{"formula": "Ti5Mn3Ge4", "sg": "C2/m", "xc": "GGA-PBEsol", "remark": "doubtful: the cell and its end members may not have kept one structure", "excess enthalpy over a mechanical mixture of I4/mmm Mn2Ge and I4/mmm Ti2Ge [meV atom⁻¹]": -135.3}